Simulation summary

Crystal; Symmetry; Theory; Remark; Calculated band-gap energy [eV]
tetragonal BaAg3Pb; I4mm; HSE06; -; 0.00
Mn2FeSn; F-43m; PBEsol; doubtful; 0.00